| crystal | space group | system | method | surface energy σ [J m⁻²] |
|---|---|---|---|---|
| CuHg2AlTe4 | I-42m | (001) surface | r2SCAN | 0.2 |
| PbBi<sub>2</sub>Te<sub>4</sub>(1 0 0) surface | #15 | - | r2SCAN+rVV10 | 0.3 |